Calculated properties

According to PBEsol on HSE06 geometries, v_Si in zirconium(IV) silicate (ZrSiO4) (No. 141) (charge 0, spin 1, about C1 symmetry, nucleus: Zr with 8 O at 1.97 to 2.37 Å, 4.27 Å from the atom with the most spin) (remark: a lower, rearranged state exists; the state is in doubt; the isotropic part is numerically unsure by about 3 MHz; the isotropic part lacks core polarization) has an isotropic hyperfine parameter a for zirconium-91 of -5.55 MHz.
At the optB88-vdW//rev-vdW-DF2 level, SiH3CH3* → SiH2CH3* + H* on Ni/Si-terminated NiSi(111) with 8.6 preadsorbed CO per nm² (1.16 nm² cell) (remark: not checked against measurements; the surface itself rearranges; the layer rearranges into a higher form than its reference, and a lower one may exist) shows a reaction energy with each species adsorbed separately of -0.22 eV.
At the PBEsol on HSE06 geometries level, Cl on Si's site in diamond cubic Si (Fd-3m) (charge 0, spin 1/2, about C1 symmetry, nucleus: Si with 3 Si at 2.31 Å, 4.35 Å from the atom with the most spin) (remark: may be spin-contaminated) shows a spin density integrated over the atom's Voronoi cell of -0.018 electrons.
According to r2SCAN+rVV10, O3 on α-cristobalite SiO2 (101) with 4.9 NH2 per square nanometre (coverage 0.61 per nm², intact) (remark: the surface is metastable, as it has a lower form; at best metastable, as a reacted form is lower in r2SCAN+rVV10) has a d_min(O_ads···N_surf), nonbonded of 2.53 Å and a largest O-O bond length change upon adsorption of 0.025 Å.
According to rev-vdW-DF2, a bilayer of GaSe-type GaInS2 (S-Ga-In-S from the bottom) on PtSe2 midway between AbC AbbA and AbC BccB stacking (sites lettered from the bottom, anions in capitals, strained to a common lattice) (remark: not checked against measurements; sensitive to the choice of valence shells) has an energy relative to AbC AbbA stacking of 25.67 meV per unit cell and a perpendicular distance between facing atomic planes of neighbouring layers of 3.151 Å.
At the DD-r2SCAN level, C on O's site next to a vacancy of O in monoclinic HfO2 (P21/c) (on the O site with 4 Hf neighbours at a mean 2.20 Å and the O site with 3 Hf neighbours at a mean 2.08 Å, net spin 0 μB at charge 0 and 1 μB at charge -1) (remark: such values missed their lab check) shows an Eem for electron capture at q = 0 (vertical, if radiative) of 0.54 eV and a Franck-Condon photoionization energy for electron release from charge -1 of 2.72 eV.
At the PBEsol on HSE06 geometries level, Cl on O's site next to Ge on Al's site in α-Al2O3 (R-3c) (charge -1, spin 1/2, about C1 symmetry, nucleus: O with 4 Al at 1.86 to 1.99 Å, 2.81 Å from the atom with the most spin) shows a ¹⁷O isotropic hyperfine coupling constant of -61.6 MHz, a uniaxial hyperfine constant b of the oxygen-17 nucleus (A∥ = a + 2b) of -5.18 MHz, a CQ(¹⁷O) of 2.10 MHz and a spin density integrated over the atom's Voronoi cell of 0.051 electrons.
At the DFT (r2SCAN) level, an O atom (bonded to 2 In and 1 Ga; to 3 In and 1 Ga without the defect; 1.62 Å from the defect) at interstitial H (charge +1; as a hydroxyl; nearest metals In at 2.5 Å, Ga at 2.5 Å, In at 2.6 Å, In at 2.7 Å and Zn at 2.8 Å) in amorphous 3:1:2 indium-gallium-zinc oxide (remark: such values missed their lab check; a learned potential made the glass) shows a nuclear quadrupole coupling constant C_Q of ¹⁷O of 2.66 MHz and a ηQ of 0.53.
At the RPBE//r2SCAN+rVV10 level, the reaction Al (adatom) + Ga (top layer) → Al (top layer) + Ga (adatom) (incorporation of an adatom) on clean GaSb (110) facet (1.58 nm² cell) (remark: not checked against measurements) shows a ΔE_inc (negative if favourable) of -0.42 eV.
According to HSE06 on r2SCAN geometries, an O atom (neighbours Ga at 1.87 Å (which has 5 O), In at 2.23 Å (6 O), In at 2.27 Å (6 O), In at 2.53 Å (4 O); 2.65 Å from the defect) at an O vacancy holding one H (charge 0; as H on metal; the missing O was bonded to 2 In and 1 Ga; nearest metals In at 2.0 Å, Ga at 2.2 Å, Ga at 2.9 Å, In at 3.3 Å and In at 3.6 Å) in amorphous indium gallium oxide with an atomic In:Ga ratio of 3:1 (remark: a learned potential made the glass; it may ionize in a larger cell; this form is never the stable one in HSE06) has a s contribution to the local spin moment in the PAW sphere of 0.009 electrons and a l = 1 projected spin population in the atom's PAW augmentation sphere of 0.042 electrons.
At the ωB97M-V/SMD//B3LYP-D4 with 12 explicit outer waters level, the aqueous half-reaction [Ru(NH3)3(H2O)4]⁴⁺ + e⁻ ⇌ [Ru(NH3)3(H2O)3]³⁺ + H2O (remark: the method's mean absolute error on like measurements is 0.19 V) shows a standard reduction potential vs. SHE of 2.25 V.
At the PBEsol on HSE06 geometries level, Mn on Ga's site next to Sn on Ga's site in wurtzite GaN (P63mc) (charge 0, spin 5/2, about C1 symmetry, nucleus: Mn with 4 N at 2.05 to 2.09 Å, part of the defect and with the most spin) shows a spin density integrated over the atom's Voronoi cell of 4.333 electrons.
According to rev-vdW-DF2 on r2SCAN+rVV10 geometries, the reaction Sn-O + NH3 → Sn-NH2 + H-O of one molecule with one Sn-O bond in SnO2 (amorphous) (at one 2.04 Å bond picked for a low product, with the attacked Sn bonded to 6 O, and the leaving O to 2 Sn at an angle of 141° to the bond) (remark: barely checked against measurements; a learned potential made the glass; other bonds change too; probably about 0.2 eV too low, to judge by coupled cluster on molecules; the search is unsure in glasses with a metal) has a saddle-point energy (isolated molecule + pristine glass taken as zero) of 0.64 eV and an ETS − E(lowest state of the molecule beside the bond) of 0.10 eV.
According to r2SCAN molecular dynamics, the recoil ejection of AlF from the surface of AlN(0001) covered with ¾ F per top-layer Al (kick along the outward normal to the group AlF as a whole with ligands that it shared with its neighbours, which has 3 Al-N, 1 Al-F and 1 F-Al bonds to the surface and whose Al lies 1.69 Å below the highest atom, 1.00 nm² cell at 0 K, one trajectory after a recoil of 13.12 eV) has a polar ejection angle θ of AlF2 at the moment of escape of 26 degrees, an in-plane translational energy of AlF2 on leaving the surface of 0.13 eV, an internal kinetic energy of AlF2 at the moment of escape of 1.50 eV, a kinetic energy in the slab upon escape of the AlF2 species of 1.15 eV and a maximum substrate atom displacement at the moment of AlF2 escape of 0.37 Å.
At the DFT (PBEsol) level, iron palladium (FePd) (No. 123) (L10 structure) shows a net Bader charge of Pd on the site with 8 Fe and 4 Pd nearest neighbors of -0.47 e, a net Bader charge of Fe on the site with 8 Pd and 4 Fe nearest neighbors of 0.47 e, an on-site magnetic moment of palladium of 0.39 μB and an on-site magnetic moment of iron of 2.87 μB.
According to rev-vdW-DF2, cleavage of the Co–CH3N(CH2)CH2CH2N(CH3)CH3 bond in adsorbed Co(CH3N(CH2)CH2CH2N(CH3)CH3)Cl2, yielding CoCl2* + CH3N(CH2)CH2CH2N(CH3)CH3*, on Co/Si-terminated CoSi2(110) has a d(Co–N) at the transition state for the bond being cleaved of 4.49 Å, an absolute value of the transition-state imaginary frequency, frozen slab of 210 cm^-1, a net Bader charge of the adsorbate at the transition state of -1.60 e and a ZPE correction to Ea,fwd of -0.08 eV.
At the r2SCAN ΔSCF on HSE06 geometries level, an N atom (bonded to 4 Ga at 1.94 to 1.99 Å; 3.1 Å from the defect's centre; 6.0 Å into the GaN from the interface at the N face (000-1) of GaN) at an N vacancy (charge 0; spin moment 1 μB; 6.0 Å into the GaN from the interface at the N face (000-1) of GaN) in a stack of Si3N4 on polar GaN surfaces (remark: atoms' shifts narrowly missed their lab check; one small model of the interface; the mean of any spin-split line) shows a ΔEB(N 1s) relative to the same atom in the defect-free system of -0.01 eV.
According to DFT (r2SCAN), Hf segregated at the Σ5 (210)[001] symmetric tilt grain boundary in bcc Mo (substituting on the most open Mo site, one solute atom per 0.89 nm²) (remark: this method missed its lab check) has a segregation energy relative to a substitutional site in bulk Mo (negative = favorable segregation) of -0.57 eV.
According to HSE06-D3(BJ)//r2SCAN+rVV10, the reaction SiH2(g) + NH2* → NH(SiH3)* (insertion in a surface bond) at a surface In atom on otherwise H-covered InN(0001) (H on three top atoms in four, a neighbouring In bears H, 1.30 nm² cell) (remark: not checked against measurements; a higher saddle may lie on the way; a structure isn't fully relaxed; the surface rearranged as it relaxed) has a transition state energy with respect to the isolated reactants of -0.42 eV.
According to r2SCAN on r2SCAN+rVV10 geometries, the adsorbed product of the step Me* → CH2* + H* (earlier: Me is adsorbed alone) on adsorbate-free W (110) facet (coverage 0.88 per nm²) (remark: the product may have lower forms) has a work function (WF) of the surface with the adsorbed species of 4.59 eV.
According to PBEsol on HSE06 geometries, an O vacancy with added 2 H (charge +4; 0.3 Å into the amorphous HfO2 from the interface; nearest its centre are H at 2.2 Å, O at 2.3 Å and O at 2.3 Å) in a stack of bilayer of a-HfO2 on top of a-SiO2 (remark: atoms' shifts narrowly missed their lab check; one small model of the interface; includes a wider rearrangement of the stack; an unsure alignment; the passivant doesn't stay bonded at the defect) has an initial-state O 1s core-electron binding energy shift (ΔCEBE) induced by the defect on one atom lying 3.0 Å from its centre, the 3rd of 3 classes at that radius from highest to lowest value of 1.11 eV, a defect-induced chemical shift of the oxygen 1s binding energy (initial state, one atom, 2nd highest value among 3 environments at 3.0 Å from the defect centre) of 1.90 eV, an initial-state O 1s BE shift due to the defect for the atom with the highest of 3 distinct values 3.0 Å from its center of 2.56 eV, a defect-induced initial-state O 1s binding-energy shift averaged over 2 atoms 3.1 Å from the defect center of 1.43 eV, a Hf 4f ΔBE due to the defect (initial state, single atom, r = 3.2 Å from the defect centre) of 1.40 eV and a Si 2p ΔBE due to the defect (initial state, single atom, r = 3.4 Å from the defect centre) of 1.17 eV.
At the RPBE//rev-vdW-DF2 level, IrF6 adsorbed on Al/Ir-terminated IrAl(110) precovered with 15.6 Ir per nm² (1.02 nm² cell) (remark: the same calculation in rev-vdW-DF2 missed its lab check on clean surfaces; the surface itself rearranges; an adsorbed state may be short-lived; it may split as it lands) shows an adsorption energy difference from the bare surface (positive if weaker) of 1.10 eV.
According to optB88-vdW on rev-vdW-DF2 geometries, an ordered monolayer of the phosphonic acid C6H7O3P (R-PO(OH)2 → RPO3H* + ½ H2, R = phenyl) on adsorbate-free ZrN(100) (remark: not checked against measurements; a small difference, which magnifies errors) has a differential reaction energy per molecule from 3.18 to 3.82 molecules/nm² (negative = favorable) of -4.8 eV and a differential reaction energy per molecule from 3.82 to 4.77 molecules/nm² (negative = favorable) of -4.4 eV.
At the ωB97M-V//ωB97X-D3(BJ) level, an intermediate in the gas-phase ligand-exchange reaction Pt(CH2CHCH2)2 + Si2H6 → PtH(CH2CHCH2) + CH2CHCH2SiH2SiH3 (singlet, whose only reacting bonds are the old Pt-C and the new Pt-H) (remark: not checked against measurements) shows an enthalpy relative to the separated reactants at 298 K of -18.7 kJ mol⁻¹.